Simulation summary

r²SCAN + transition-state theory predicts that H_i in a-Ga-Zn-O (Ga:Zn = 1:1) (averaged over sites) (remark: a learned potential made the glass; not checked against measurements; in r2SCAN it would probably ionise first at some sites) has an order of magnitude (log10) of the per-second rate of the lowest-barrier H hop among the metals at 100 °C, charge state -1 of 2.8, an order of magnitude (log10) of the per-second rate of the lowest-barrier H hop among the metals at 250 °C, charge state -1 of 5.7 and an order of magnitude (log10) of the per-second rate of the lowest-barrier H hop among the metals at 400 °C, charge state -1 of 7.4. HSE06 (relaxed in HSE06) + transition-state theory with r²SCAN prefactors gives a-In-Ga-Zn-O (In:Ga:Zn = 3:2:1) containing an H_i defect (averaged over sites) (remark: a learned potential made the glass; not checked against measurements) a log10 of the proton hop rate (s⁻¹) to another O, lowest-barrier hop, charge state +1, 100 °C of 5.3, a log10 of the proton hop rate (s⁻¹) to another O, lowest-barrier hop, charge state +1, 250 °C of 7.3 and a log10 of the proton hop rate (s⁻¹) to another O, lowest-barrier hop, charge state +1, 400 °C of 8.5. r²SCAN + transition-state theory gives interstitial H in amorphous In-Ga-Zn oxide (In:Ga:Zn = 2:1:1) (mean over sites) (remark: a learned potential made the glass; not checked against measurements) a log10 of the proton hop rate (s⁻¹) to another O, lowest-barrier hop, charge state +1, 100 °C of 4.6, a log10 of the proton hop rate (s⁻¹) to another O, lowest-barrier hop, charge state +1, 250 °C of 6.9 and a log10 of the proton hop rate (s⁻¹) to another O, lowest-barrier hop, charge state +1, 400 °C of 8.3. HISS + transition-state theory with r²SCAN prefactors predicts that oxygen vacancy in amorphous In–Ga–Zn–O (In:Ga:Zn = 3:1:1) (averaged over sites) (remark: a learned potential made the glass; not checked against measurements) has a log10 of the vacancy hop rate (s⁻¹), lowest-barrier hop, charge state +2, 100 °C of 4.5, a log10 of the vacancy hop rate (s⁻¹), lowest-barrier hop, charge state +2, 250 °C of 6.8 and a log10 of the vacancy hop rate (s⁻¹), lowest-barrier hop, charge state +2, 400 °C of 8.2. r²SCAN + transition-state theory gives H_i in a-Ga-Zn-O (Ga:Zn = 1:5) (averaged over sites) (remark: a learned potential made the glass; not checked against measurements) a log10 of the proton hop rate (s⁻¹) to another O, lowest-barrier hop, charge state +1, 100 °C of 4.0, a log10 of the proton hop rate (s⁻¹) to another O, lowest-barrier hop, charge state +1, 250 °C of 6.6 and a log10 of the proton hop rate (s⁻¹) to another O, lowest-barrier hop, charge state +1, 400 °C of 8.0. HSE06 + transition-state theory with r²SCAN prefactors gives a-In-Ga-Zn-O (In:Ga:Zn = 1:1:2) containing an H_i defect (averaged over sites) (remark: a learned potential made the glass; not checked against measurements; only 11 of 32 sites gave a value; in r2SCAN it would probably ionise first at some sites; a larger cell would probably lower r2SCAN's barrier at most sites) an order of magnitude (log10) of the per-second rate of the lowest-barrier hop from H on metal to hydroxyl at 100 °C, charge -1 of -2.6, an order of magnitude (log10) of the per-second rate of the lowest-barrier hop from H on metal to hydroxyl at 250 °C, charge -1 of 1.9 and an order of magnitude (log10) of the per-second rate of the lowest-barrier hop from H on metal to hydroxyl at 400 °C, charge -1 of 4.5. HSE06 + transition-state theory with r²SCAN prefactors predicts that a V_O filled by two H in amorphous In-Ga-O, In:Ga = 1:1 (averaged over sites) (remark: a learned potential made the glass; not checked against measurements; a larger cell would probably lower r2SCAN's barrier at some sites) has a log10 hop frequency per second over the lowest barrier taking two H bonded to metals to H2, charge 0, 100 °C of -6.0, a log10 hop frequency per second over the lowest barrier taking two H bonded to metals to H2, charge 0, 250 °C of -0.4 and a log10 hop frequency per second over the lowest barrier taking two H bonded to metals to H2, charge 0, 400 °C of 2.7. HSE06 + transition-state theory with r²SCAN prefactors gives interstitial H in amorphous In-Ga-Zn oxide (In:Ga:Zn = 2:1:2) (mean over sites) (remark: a learned potential made the glass; not checked against measurements; in r2SCAN it would probably ionise first at some sites) an order of magnitude (log10) of the per-second rate of the lowest-barrier H hop among the metals at 100 °C, charge state -1 of 1.7, an order of magnitude (log10) of the per-second rate of the lowest-barrier H hop among the metals at 250 °C, charge state -1 of 5.0 and an order of magnitude (log10) of the per-second rate of the lowest-barrier H hop among the metals at 400 °C, charge state -1 of 6.8. HSE06 + transition-state theory with r²SCAN prefactors predicts that an interstitial H2 molecule in amorphous In-Ga-Zn oxide (In:Ga:Zn = 1:4:1) (mean over sites beside voids) (remark: a learned potential made the glass; not checked against measurements) has a log10 of the lowest-energy-barrier H2 hop rate per second at 100 °C (charge 0) of -3.2, a log10 of the lowest-energy-barrier H2 hop rate per second at 250 °C (charge 0) of 1.3 and a log10 of the lowest-energy-barrier H2 hop rate per second at 400 °C (charge 0) of 3.7. HISS + transition-state theory with r²SCAN prefactors gives a-In-Ga-Zn-O (In:Ga:Zn = 4:2:3) containing an H_i defect (averaged over sites) (remark: a learned potential made the glass; not checked against measurements; only 10 of 24 sites gave a value; a larger cell would probably lower r2SCAN's barrier at most sites) an order of magnitude (log10) of the per-second rate of the lowest-barrier hop from H on metal to hydroxyl at 100 °C, charge -1 of -4.2, an order of magnitude (log10) of the per-second rate of the lowest-barrier hop from H on metal to hydroxyl at 250 °C, charge -1 of 0.8 and an order of magnitude (log10) of the per-second rate of the lowest-barrier hop from H on metal to hydroxyl at 400 °C, charge -1 of 3.6. HSE06 + transition-state theory with r²SCAN prefactors gives an O vacancy holding one H in amorphous InGaZnO4 of low density (4.75 g/cm³) (mean over sites) (remark: a learned potential made the glass; not checked against measurements) an order of magnitude (log10) of the per-second rate of the lowest-barrier H hop among the metals at 100 °C, charge state +1 of -7.2, an order of magnitude (log10) of the per-second rate of the lowest-barrier H hop among the metals at 250 °C, charge state +1 of -1.1 and an order of magnitude (log10) of the per-second rate of the lowest-barrier H hop among the metals at 400 °C, charge state +1 of 2.2. DD-PBE0 + transition-state theory with r²SCAN prefactors predicts that a V_O filled by two H in amorphous In-Zn-O, In:Zn = 1:3 (averaged over sites) (remark: a learned potential made the glass; not checked against measurements; in r2SCAN it would probably ionise first at some sites; a larger cell would probably lower r2SCAN's barrier at most sites) has a log10 hop frequency per second over the lowest barrier taking two H bonded to metals to H2, charge 0, 100 °C of -3.1, a log10 hop frequency per second over the lowest barrier taking two H bonded to metals to H2, charge 0, 250 °C of 1.6 and a log10 hop frequency per second over the lowest barrier taking two H bonded to metals to H2, charge 0, 400 °C of 4.2. r²SCAN + transition-state theory gives a V_O+2H complex in a-InGaZnO (In:Ga:Zn = 1:3:6) (averaged over sites) (remark: a learned potential made the glass; not checked against measurements) an order of magnitude (log10) of the per-second rate of the lowest-barrier H hop among the metals at 100 °C, charge state 0 of 3.3, an order of magnitude (log10) of the per-second rate of the lowest-barrier H hop among the metals at 250 °C, charge state 0 of 6.1 and an order of magnitude (log10) of the per-second rate of the lowest-barrier H hop among the metals at 400 °C, charge state 0 of 7.7. r²SCAN + transition-state theory predicts that an interstitial H2 molecule in amorphous In-Ga-Zn oxide (In:Ga:Zn = 3:1:2) (mean over sites beside voids) (remark: a learned potential made the glass; not checked against measurements) has a log10 of the lowest-barrier hop rate per second, H2 → H on metal + hydroxyl, charge 0, 100 °C of 5.2, a log10 of the lowest-barrier hop rate per second, H2 → H on metal + hydroxyl, charge 0, 250 °C of 7.1 and a log10 of the lowest-barrier hop rate per second, H2 → H on metal + hydroxyl, charge 0, 400 °C of 8.1. HSE06 (relaxed in HSE06) + transition-state theory with r²SCAN prefactors gives an O vacancy in amorphous In-Ga-Zn oxide (In:Ga:Zn = 1:1:4) (mean over sites) (remark: a learned potential made the glass; not checked against measurements) a log10 of the vacancy hop rate (s⁻¹), lowest-barrier hop, charge state +2, 100 °C of 4.7, a log10 of the vacancy hop rate (s⁻¹), lowest-barrier hop, charge state +2, 250 °C of 7.1 and a log10 of the vacancy hop rate (s⁻¹), lowest-barrier hop, charge state +2, 400 °C of 8.5. HISS + transition-state theory with r²SCAN prefactors gives an interstitial H2 molecule in amorphous In-Ga-Zn oxide (In:Ga:Zn = 5:1:6) (mean over sites beside voids) (remark: a learned potential made the glass; not checked against measurements) a log10 of the lowest-barrier hop rate per second, H2 → H on metal + hydroxyl, charge 0, 100 °C of 6.0, a log10 of the lowest-barrier hop rate per second, H2 → H on metal + hydroxyl, charge 0, 250 °C of 7.8 and a log10 of the lowest-barrier hop rate per second, H2 → H on metal + hydroxyl, charge 0, 400 °C of 8.7. r²SCAN + transition-state theory gives H interstitial in amorphous Ga2O3 (averaged over sites) (remark: a learned potential made the glass; not checked against measurements) an order of magnitude (log10) of the per-second rate of the lowest-barrier hop from H on metal to hydroxyl at 100 °C, charge -1 of -3.2, an order of magnitude (log10) of the per-second rate of the lowest-barrier hop from H on metal to hydroxyl at 250 °C, charge -1 of 1.5 and an order of magnitude (log10) of the per-second rate of the lowest-barrier hop from H on metal to hydroxyl at 400 °C, charge -1 of 4.2. DD-PBE0 + transition-state theory with r²SCAN prefactors gives an interstitial H2 molecule in amorphous In-Ga-Zn oxide (In:Ga:Zn = 5:1:3) (mean over sites beside voids) (remark: a learned potential made the glass; not checked against measurements) a log10 of the lowest-energy-barrier H2 hop rate per second at 100 °C (charge 0) of -4.1, a log10 of the lowest-energy-barrier H2 hop rate per second at 250 °C (charge 0) of 0.6 and a log10 of the lowest-energy-barrier H2 hop rate per second at 400 °C (charge 0) of 3.3. r²SCAN + transition-state theory gives an interstitial H2 molecule in amorphous In-Ga-Zn oxide (In:Ga:Zn = 4:1:1) (mean over sites beside voids) (remark: a learned potential made the glass; not checked against measurements) a log10 of the lowest-barrier hop rate per second, H2 → H on metal + hydroxyl, charge 0, 100 °C of 6.3, a log10 of the lowest-barrier hop rate per second, H2 → H on metal + hydroxyl, charge 0, 250 °C of 8.0 and a log10 of the lowest-barrier hop rate per second, H2 → H on metal + hydroxyl, charge 0, 400 °C of 8.9. DD-PBE0 + transition-state theory with r²SCAN prefactors gives (H2)_i in a-InZnO (In:Zn = 5:1) (mean over sites beside voids) (remark: a learned potential made the glass; not checked against measurements) a log10 of the lowest-barrier hop rate per second, H2 → H on metal + hydroxyl, charge 0, 100 °C of 4.0, a log10 of the lowest-barrier hop rate per second, H2 → H on metal + hydroxyl, charge 0, 250 °C of 6.4 and a log10 of the lowest-barrier hop rate per second, H2 → H on metal + hydroxyl, charge 0, 400 °C of 7.8. HSE06 + transition-state theory with r²SCAN prefactors gives an O vacancy holding two H in amorphous In-Ga-Zn oxide (In:Ga:Zn = 2:1:3) (mean over sites) (remark: a learned potential made the glass; not checked against measurements) an order of magnitude (log10) of the per-second rate of the lowest-barrier H hop among the metals at 100 °C, charge state 0 of 2.2, an order of magnitude (log10) of the per-second rate of the lowest-barrier H hop among the metals at 250 °C, charge state 0 of 5.3 and an order of magnitude (log10) of the per-second rate of the lowest-barrier H hop among the metals at 400 °C, charge state 0 of 7.0. r²SCAN + transition-state theory gives H_i in a-Ga-Zn-O (Ga:Zn = 2:1) (averaged over sites) (remark: a learned potential made the glass; not checked against measurements) a log10 of the proton hop rate (s⁻¹) to another O, lowest-barrier hop, charge state +1, 100 °C of 5.2, a log10 of the proton hop rate (s⁻¹) to another O, lowest-barrier hop, charge state +1, 250 °C of 7.4 and a log10 of the proton hop rate (s⁻¹) to another O, lowest-barrier hop, charge state +1, 400 °C of 8.6. HSE06 (relaxed in HSE06) + transition-state theory with r²SCAN prefactors gives (H2)_i in a-InGaO (In:Ga = 1:5) (mean over sites beside voids) (remark: a learned potential made the glass; not checked against measurements) a log10 of the lowest-barrier hop rate per second, H2 → H on metal + hydroxyl, charge 0, 100 °C of 1.7, a log10 of the lowest-barrier hop rate per second, H2 → H on metal + hydroxyl, charge 0, 250 °C of 4.7 and a log10 of the lowest-barrier hop rate per second, H2 → H on metal + hydroxyl, charge 0, 400 °C of 6.4. HSE06 (relaxed in HSE06) + transition-state theory with r²SCAN prefactors gives an interstitial H2 molecule in amorphous In-Ga-Zn oxide (In:Ga:Zn = 2:3:1) (mean over sites beside voids) (remark: a learned potential made the glass; not checked against measurements) a log10 of the lowest-energy-barrier H2 hop rate per second at 100 °C (charge 0) of -1.2, a log10 of the lowest-energy-barrier H2 hop rate per second at 250 °C (charge 0) of 2.7 and a log10 of the lowest-energy-barrier H2 hop rate per second at 400 °C (charge 0) of 4.9.